Ti4SiC3 (P63/mmc); r2SCAN; ΔE_f: -0.94 eV atom⁻¹
Au6PtMg9 (Pm-3m); r2SCAN; ΔE_f: -0.58 eV atom⁻¹